We ran HSE06 on the (10-10) facet of hexagonal Ti-Al compound Ti₂Al (#194) (thickness t = 15.6 Å) and found that its vacuum work function is 4.0 eV. When the (1 0 0) facet of monoclinic CdK₂SbH (#11) (thickness t = 14.1 Å) is calculated with HSEsol, the calculated energy gap is 1.3 eV. We ran HSE06 on a neutral P vacancy defect in filled skutterudite Fe₄ThP₁₂ (34-atom supercell, referenced to the pure elements) (remark: doubtful: it includes the strain energy of another functional's geometry) and found that its defect formation enthalpy ΔH_f is 3.9 eV. We ran optB86b-vdW on the (101) surface of Hf2Rh2Au (P4/mbm) (10.3 Å film) and found that its calculated energy gap is 0.0 eV. We ran PBEsol on a Ti substitutional on vanadium in tetragonal magnesium vanadium rhodium boride (Mg₂VRh₅B₂) (#127) (1 in every 4 substituted) (remark: doubtful) and found that its net spin magnetisation per cell is 0.816 μ_B. We ran HSE12s on a neutral H interstitial in Zr3ZnIn2 (P4/mmm) (24-atom cell) and found that its electronic density of states near the Fermi level (within about 0.4 eV) is 0.557 states/eV per atom. We ran MS-PBEl on a thin (010)-oriented layer of Ti-Ir compound TiIr (thickness ≈ 8 Å, indexed as {110} in the underlying tetragonal cell, Co substituted for the outermost Ir) and found that its vacuum work function is 4.0 eV. As measured, GeO2 (rutile, P42/mnm) has a band gap of 4.68 eV. When cristobalite-type GeO₂ (#92) is calculated with CAM-B3LYP, the calculated maximum gap around the Fermi energy is 8.722 eV and the calculated highest occupied to lowest unoccupied eigenvalue gap is 8.722 eV. When the (1 0 0) facet of tetragonal gold thallium sulfide (AuTlS₂) (#127) (thickness t = 7.4 Å) is calculated with vdW-DF3-opt2, the ionization energy is 5.5 eV. When monoclinic Fe-Ni-Al compound FeNi₄Al (#12) is calculated with MACE-MPA-0 (machine-learned potential), the atomic volume is 11 Å³/atom. We ran r2SCAN on a Ru substitutional on Zn in kesterite-type ZnCu₂GeS₄ (1 in every 4 substituted) and found that its substitutional energy is 2.5 eV. We ran PBEsol on a S substitutional on P (next to 1 P and 3 Pd) in rhombohedral palladium gold phosphide (Pd₃AuP₈) (#148) (3.12% S doping) and found that its electronic density of states near the Fermi level (within about 0.4 eV) is 0.368 states/eV per atom. We ran Stillinger-Weber (force field) on Hg3ZnTe4 (I-42m) and found that its min. optical phonon freq. at Γ (imag. as negative) is 56.49 cm-1. We ran r2SCAN+D3(BJ) on NbTi2Sn2S10 (C2/m) and found that its atomic volume is 21 Å³/atom. When tetragonal silver zinc chloride (Ag₂ZnCl₄) (#82) is calculated with PET-OMat-S (machine-learned potential), the bulk modulus K is 11 GPa. We ran PBEsol on the (11-20) facet of rhombohedral Co-Ag-Cu compound Co₂AgCu (#166) (thickness t = 3.9 Å) and found that its vacuum work function is 4.5 eV. When the (1 0 0) facet of tetragonal W-Mo compound W₆Mo (#139) (thickness t = 7.9 Å) is calculated with r2SCAN, the mean distance to the closest neighbouring atom is 2.646 angstrom, the film thickness (nucleus to nucleus) is 6.145 angstrom and the shortest interatomic distance d_min is 2.583 angstrom. When orthorhombic K₂CsI₂Br (#65) is calculated with HSEsol (remark: doubtful), the hole effective mass (harmonic mean over directions) is 1.023 m_e. When orthorhombic Cu₂Ce₂O₂TeS (#74) is calculated with SOGGA, the maximum local spin moment is 0.892 μ_B. When a neutral Li vacancy in LiCl (F-43m) (54-atom cell) is calculated with r2SCAN, the mean outward NN displacement Δr around the defect is 0.121 angstrom and the maximum atomic displacement in the host lattice is 0.121 angstrom. When tetragonal RhMnAsO (#129) is calculated with r2SCAN, the electronic density of states near the Fermi level (within about 0.4 eV) is 0.226 states/eV per atom and the maximum local spin moment is 3.940 μ_B. When trigonal vanadium molybdenum oxide (VMo₂O₈) (#164) is calculated with r2SCAN+rVV10, the electronic density of states near the Fermi level (within about 0.4 eV) is 0.207 states/eV per atom, the degree of spin polarisation around E_F is 99.20 % and the maximum local spin moment is 0.906 μ_B. We ran PBEsol on a neutral Ba vacancy defect (18-fold site) in triclinic Ba-Ag-Ga compound Ba₃Ag₈Ga₃ (#2) (28-atom supercell, referenced to the pure elements) and found that its defect formation enthalpy ΔH_f is 2.4 eV. When the (0001) facet of trigonal indium telluride (In₂Te) (#164) (thickness t = 5.5 Å) is calculated with r2SCAN, the ionization energy is 4.4 eV.